We ran the DFT code (rVV10) on copper bound at the gallium site in silica of OFF topology with 3 Ge and found that its N2 binding strength is 67.5 kJ/mol, its CO2 binding strength is 41.2 kJ/mol, its density is 1.88 g/cm3 and its maximum diameter of a sphere that can diffuse through is 5.5 Å.